DFT results

Compound, Space group, Functional, Result
RbLi₂H₃, I4/mmm, r2SCAN, average net Bader charge per Rb atom 0.75 e; average net Bader charge per Li atom 0.88 e; average net Bader charge per H atom -0.83 e
HfNb(PO₄)₃, R3c, r2SCAN, average net Bader charge per Hf atom 2.88 e; average net Bader charge per Nb atom 3.03 e; average net Bader charge per P atom 3.93 e; average net Bader charge per O atom -1.47 e
GdScH₂Br₄, P6̄m2, r2SCAN+rVV10, average net Bader charge per Gd atom 1.87 e; average net Bader charge per Sc atom 1.87 e; average net Bader charge per H atom -0.59 e; average net Bader charge per Br atom -0.64 e
Ru₂GaAs, P4/mmm, r2SCAN, average net Bader charge per Ru atom -0.31 e; average net Bader charge per Ga atom 0.55 e; average net Bader charge per As atom 0.07 e
Mg₃Mn₂Si₄O₁₄, C2/c, r2SCAN+U, average net Bader charge per Mg atom 1.78 e; average net Bader charge per Mn atom 1.84 e; average net Bader charge per Si atom 3.33 e; average net Bader charge per O atom -1.59 e
YUF6, Fm-3m, r2SCAN+U, average net Bader charge per Y atom 2.42 e; average net Bader charge per U atom 2.42 e; average net Bader charge per F atom -0.81 e
Sc₆NiPt₅, Cmmm, r2SCAN, average net Bader charge per Sc atom 1.65 e; average net Bader charge per Ni atom -1.03 e; average net Bader charge per Pt atom -1.78 e
CaVTeO₆, P3̄1c, r2SCAN, average net Bader charge per Ca atom 1.69 e; average net Bader charge per V atom 2.21 e; average net Bader charge per Te atom 3.41 e; average net Bader charge per O atom -1.22 e
C₃₆H₂₀F₈N₄O₈, P1̄, r2SCAN+rVV10, average net Bader charge per C atom 0.45 e; average net Bader charge per H atom 0.22 e; average net Bader charge per O atom -1.25 e; average net Bader charge per N atom -1.37 e; average net Bader charge per F atom -0.68 e
CaCu₃Al₂, Cmmm, r2SCAN, average net Bader charge per Ca atom 1.37 e; average net Bader charge per Cu atom -1.00 e; average net Bader charge per Al atom 0.81 e
Ba₂TiSe₅, P2₁/c, r2SCAN+rVV10, average net Bader charge per Ba atom 1.46 e; average net Bader charge per Ti atom 1.68 e; average net Bader charge per Se atom -0.92 e
C2H5N5, P31, r2SCAN+rVV10, average net Bader charge per C atom 0.69 e; average net Bader charge per H atom 0.34 e; average net Bader charge per N atom -0.62 e
PbMnBr6, P-31m, r2SCAN+U+rVV10, average net Bader charge per Pb atom 1.19 e; average net Bader charge per Mn atom 1.43 e; average net Bader charge per Br atom -0.44 e
Ti₆TaIn₃, P2₁/m, r2SCAN, average net Bader charge per Ti atom 0.79 e; average net Bader charge per Ta atom -1.27 e; average net Bader charge per In atom -1.15 e
CuSc₂SeS₃, R3̄m, r2SCAN, average net Bader charge per Cu atom 0.67 e; average net Bader charge per Sc atom 1.83 e; average net Bader charge per Se atom -0.97 e; average net Bader charge per S atom -1.12 e
SrMgPd₂Zn₂, P3̄m1, r2SCAN, average net Bader charge per Sr atom 1.40 e; average net Bader charge per Mg atom 1.57 e; average net Bader charge per Pd atom -1.30 e; average net Bader charge per Zn atom -0.18 e
Sc₈IrGa₃, P6₃mc, r2SCAN, average net Bader charge per Sc atom 1.36 e; average net Bader charge per Ir atom -3.63 e; average net Bader charge per Ga atom -2.43 e
NbNiRu, Amm2, r2SCAN, average net Bader charge per Nb atom 1.21 e; average net Bader charge per Ni atom -0.45 e; average net Bader charge per Ru atom -0.76 e
Rb3AlP2, Ibam, r2SCAN+rVV10, average net Bader charge per Rb atom 0.72 e; average net Bader charge per Al atom 2.05 e; average net Bader charge per P atom -2.11 e
Na₂MnF₅, P2₁/c, r2SCAN+U, average net Bader charge per Na atom 0.91 e; average net Bader charge per Mn atom 2.04 e; average net Bader charge per F atom -0.77 e
Ag₃GeS₄, I4̄2m, r2SCAN, average net Bader charge per Ag atom 0.49 e; average net Bader charge per Ge atom 1.40 e; average net Bader charge per S atom -0.72 e
YCo₃Si₂, P6/mmm, r2SCAN, average net Bader charge per Y atom 1.73 e; average net Bader charge per Co atom -0.65 e; average net Bader charge per Si atom 0.10 e
C₈H₁₄, P2₁/c, r2SCAN+rVV10, average net Bader charge per C atom -0.03 e; average net Bader charge per H atom 0.02 e
CsBaVS₄, Pnma, r2SCAN+rVV10, average net Bader charge per Cs atom 0.83 e; average net Bader charge per Ba atom 1.52 e; average net Bader charge per V atom 1.59 e; average net Bader charge per S atom -0.98 e